DFT results

Q: What does PBEsol+D3(BJ) give for periclase (magnesium oxide) (+2.4% equibiaxial strain in (001))?
A: The m_h* (harmonic average over directions) is 0.826 m_0, the ΔE vs. the undeformed cell is 10.33 meV/atom and the half-trace of the in-plane stress tensor (compression negative) is 7.564 GPa.